Simulation summary

ωB97X-D3(BJ) predicts that the silyl-transfer reaction MoI₄ + SiH₄ → Mo(SiH₃)I₃ + HI in the gas phase has a new Mo–Si bond length in the first product of 2.46 Å, a Mayer bond order of the new Mo-Si bond in the first product of 1.02, a Hirshfeld charge of Mo in the first product of 0.30 e, a newly formed H–I bond distance in product 2 of 1.61 Å and a Mayer bond index for the H-I bond formed in the second product of 0.99.